First-principles data

When GaPtSb (space group F$\bar{4}$3m, cubic) is calculated with r2SCAN, the imaginary part of the interband dielectric function at 3 eV is 19 and the imaginary part of the interband dielectric function at 5 eV is 7.9.